harmonic transition-state theory on r2SCAN+rVV10//rev-vdW-DF2 predicts that the elementary step Ta(NH2)I* → Ta(NH)I* + H* on the N-terminated (10-11) surface of ε-phase TaN (remark: the same calculation in rev-vdW-DF2 missed its lab check on barriers) has a 200 °C forward rate constant, log10(k/s⁻¹) of 5.2, a 300 °C forward rate constant, log10(k/s⁻¹) of 6.5, a 400 °C forward rate constant, log10(k/s⁻¹) of 7.5 and a log10 of the site-normalized backward rate constant in s⁻¹ at unit coverages, 300 °C of -3.8.
harmonic transition-state theory on RPBE//rev-vdW-DF2 predicts that the dissociation of adsorbed MoO2 into adsorbed MoO and O on Mo/Si-terminated tetragonal MoSi2(110) has a 200 °C forward rate constant, log10(k/s⁻¹) of -2.7, a 300 °C forward rate constant, log10(k/s⁻¹) of 0.0, a 400 °C forward rate constant, log10(k/s⁻¹) of 1.9 and a log10 of the site-normalized backward rate constant in s⁻¹ at unit coverages, 300 °C of 8.6.
harmonic transition-state theory on rev-vdW-DF2 predicts that the reaction cyclo[BBB]* → BBB* on Rh(111) (remark: this method missed its lab check on barriers; the saddle has no imaginary mode on a rigid slab) has a 200 °C forward rate constant, log10(k/s⁻¹) of 12.8, a 300 °C forward rate constant, log10(k/s⁻¹) of 12.8, a 400 °C forward rate constant, log10(k/s⁻¹) of 12.8 and a lg(k_rev/s⁻¹) at 300 °C of 4.9.
harmonic transition-state theory on RPBE//rev-vdW-DF2 predicts that *AlHI → *AlI + *H over Mo(110) (remark: an adsorbate has partly split) has a 200 °C forward rate constant, log10(k/s⁻¹) of 12.9, a 300 °C forward rate constant, log10(k/s⁻¹) of 12.9 and a 400 °C forward rate constant, log10(k/s⁻¹) of 12.9.
harmonic transition-state theory on rev-vdW-DF2 gives *CH3CNHCH2 → *CH3CNHCH + *H over Ru(10-15) (remark: this method missed its lab check on barriers) a 200 °C forward rate constant, log10(k/s⁻¹) of 9.4, a 300 °C forward rate constant, log10(k/s⁻¹) of 10.1, a 400 °C forward rate constant, log10(k/s⁻¹) of 10.6 and a log10 of the site-normalized backward rate constant in s⁻¹ at unit coverages, 300 °C of 6.3.
harmonic transition-state theory on RPBE//rev-vdW-DF2 predicts that the reaction AlH2* → AlH* + H* on Al-terminated γ-TiAl(110) (remark: no saddle was found on the path) has a 200 °C forward rate constant, log10(k/s⁻¹) of 12.3, a 300 °C forward rate constant, log10(k/s⁻¹) of 12.6, a 400 °C forward rate constant, log10(k/s⁻¹) of 12.8 and a log10 of the site-normalized backward rate constant in s⁻¹ at unit coverages, 300 °C of 8.3.
harmonic transition-state theory on RPBE//rev-vdW-DF2 gives the dissociation of adsorbed RuH(PF3)3 into adsorbed RuH(PF3)2 and adsorbed PF3 on the Ru/Si-terminated (110) surface of CsCl-type RuSi a 200 °C forward rate constant, log10(k/s⁻¹) of 2.6, a 300 °C forward rate constant, log10(k/s⁻¹) of 4.3, a 400 °C forward rate constant, log10(k/s⁻¹) of 5.5 and a log10 of the site-normalized backward rate constant in s⁻¹ at unit coverages, 300 °C of 2.5.
harmonic transition-state theory on rev-vdW-DF2 predicts that CH3CCHC(CH3)O* dissociation to CH3CCHCCH3* + O* on the IrAl(110) surface exposing both Al and Ir (remark: this method missed its lab check on barriers) has a 200 °C forward rate constant, log10(k/s⁻¹) of 7.9, a 300 °C forward rate constant, log10(k/s⁻¹) of 8.7, a 400 °C forward rate constant, log10(k/s⁻¹) of 9.3 and a log10 of the site-normalized backward rate constant in s⁻¹ at unit coverages, 300 °C of 3.4.
harmonic transition-state theory on r2SCAN+rVV10//rev-vdW-DF2 predicts that splitting of CH3CCHCCH* into CH3CCHC* + CH* on the mixed nickel/silicon-terminated NiSi(111) surface (remark: the same calculation in rev-vdW-DF2 missed its lab check on barriers) has a 200 °C forward rate constant, log10(k/s⁻¹) of -4.7, a 300 °C forward rate constant, log10(k/s⁻¹) of -1.6, a 400 °C forward rate constant, log10(k/s⁻¹) of 0.7 and a log10 of the site-normalized backward rate constant in s⁻¹ at unit coverages, 300 °C of 0.1.
harmonic transition-state theory on rev-vdW-DF2 predicts that dissociation of adsorbed Al(N(CH3)2) into adsorbed Al and adsorbed N(CH3)2 on Al/Co-terminated CoAl(110) (remark: this method missed its lab check on barriers) has a 200 °C forward rate constant, log10(k/s⁻¹) of -0.7, a 300 °C forward rate constant, log10(k/s⁻¹) of 1.4, a 400 °C forward rate constant, log10(k/s⁻¹) of 2.9 and a log10 of the site-normalized backward rate constant in s⁻¹ at unit coverages, 300 °C of 8.4.
harmonic transition-state theory on rev-vdW-DF2 predicts that the reaction Al(C2H5)(dmap)* → Al(dmap)* + C2H5* on Al-terminated θ-CuAl2(001) (dmap: 1-dimethylamino-2-propoxide) (remark: this method missed its lab check on barriers) has a 200 °C forward rate constant, log10(k/s⁻¹) of 6.9, a 300 °C forward rate constant, log10(k/s⁻¹) of 7.8, a 400 °C forward rate constant, log10(k/s⁻¹) of 8.4 and a log10 of the site-normalized backward rate constant in s⁻¹ at unit coverages, 300 °C of 9.1.
harmonic transition-state theory on r2SCAN+rVV10//rev-vdW-DF2 predicts that the reaction iPr-dad* → CH3CH(CH3)NCHCNCH(CH3)CH3* + H* on Co/Si-terminated CoSi(100) (iPr-dad: 1,4-diisopropyl-1,4-diazabutadiene) (remark: the same calculation in rev-vdW-DF2 missed its lab check on barriers; the energy of spin polarization is rev-vdW-DF2's; the slab's lower magnetic state isn't used) has a 200 °C forward rate constant, log10(k/s⁻¹) of 9.4, a 300 °C forward rate constant, log10(k/s⁻¹) of 10.2 and a 400 °C forward rate constant, log10(k/s⁻¹) of 10.7.
harmonic transition-state theory on r2SCAN+rVV10//rev-vdW-DF2 predicts that the RuF5* + Al* -> RuF4* + AlF* step on the Al-terminated RuAl(100) slab (remark: the same calculation in rev-vdW-DF2 missed its lab check on barriers; the saddle is only one stage's, and another may be higher; DFT didn't follow the whole path) has a base-10 logarithm of the per-site forward rate constant in s⁻¹ at 200 °C and unit coverages of 8.2, a base-10 logarithm of the per-site forward rate constant in s⁻¹ at 300 °C and unit coverages of 9.0, a base-10 logarithm of the per-site forward rate constant in s⁻¹ at 400 °C and unit coverages of 9.5 and a log10 of the site-normalized backward rate constant in s⁻¹ at unit coverages, 300 °C of -8.4.
harmonic transition-state theory on optB88-vdW//rev-vdW-DF2 predicts that Ti(NH3)F* dissociation to Ti(NH3)* + F* on the TiN(100) surface exposing both N and Ti (remark: the same calculation in rev-vdW-DF2 missed its lab check on barriers) has a 200 °C forward rate constant, log10(k/s⁻¹) of 1.1, a 300 °C forward rate constant, log10(k/s⁻¹) of 3.3 and a 400 °C forward rate constant, log10(k/s⁻¹) of 4.9.
harmonic transition-state theory on rev-vdW-DF2 gives the decomposition of surface-bound CHCHCH to surface-bound C2H2 and CH on silicon-terminated TaSi2(10-12) (remark: this method missed its lab check on barriers; the surface itself rearranges) a 200 °C forward rate constant, log10(k/s⁻¹) of 4.3, a 300 °C forward rate constant, log10(k/s⁻¹) of 5.8, a 400 °C forward rate constant, log10(k/s⁻¹) of 6.9 and a log10 of the site-normalized backward rate constant in s⁻¹ at unit coverages, 300 °C of 7.3.
harmonic transition-state theory on RPBE//rev-vdW-DF2 gives *SiClI → *SiCl + *I on C54-TiSi2(111) (Si-terminated) a 200 °C forward rate constant, log10(k/s⁻¹) of 6.9, a 300 °C forward rate constant, log10(k/s⁻¹) of 7.9, a 400 °C forward rate constant, log10(k/s⁻¹) of 8.6 and a log10 of the site-normalized backward rate constant in s⁻¹ at unit coverages, 300 °C of 7.6.